Simulation summary

Q: What does r2SCAN ΔSCF on r2SCAN+rVV10 geometries give for a surface Ir atom (bonded to 9 Ir, and to O of the adsorbate; 1.2 Å below the adsorbate-free surface's top heavy atom; one of 2 alike) beside reacted Si(OEt)4 (split into C6H15O3Si (on Ir and O) and C2H5O (on Ir)) on Ir(111)-(2×2) with 0.25 ML of O in fcc sites (surface coverage 0.98 nm⁻²) (remark: its lab check passed, but had no case like this; other products may be lower)?
A: The Ir 4f7/2 binding energy (referenced to the Fermi level, calibrated to one measured line) is 60.69 eV, the iridium 4f7/2 core-electron binding energy shift (ΔCEBE) from the same level in the substrate is -0.11 eV, the Ir 4f7/2 XPS shift due to initial-state effects, measured from the substrate's own peak is -0.14 eV and the final-state relaxation term in BE(Ir 4f7/2) − BE(substrate Ir 4f7/2) is 0.03 eV.